r2SCAN with HSE06 band edges predicts that the HfSiO4/In3Rh interface (remark: a learned potential made the glass; doubtful) has a Schottky barrier height for holes of 4.512 eV.
r2SCAN with HSE06 band edges predicts that the SiO2/Ru3Ir interface (remark: a learned potential made the glass; doubtful) has a Schottky barrier height for holes of 4.815 eV.
r2SCAN with HSE06 band edges gives the HfO2/crystalline Au3Ta interface (remark: a learned potential made the glass; doubtful) a Schottky barrier height for holes of 3.585 eV.
r2SCAN with hybrid band edges gives Ge0.9Mg0.1O1.9 in contact with GaN (remark: a learned potential made the glass) a VBO (GaN relative to Ge0.9Mg0.1O1.9) of 2.263 eV.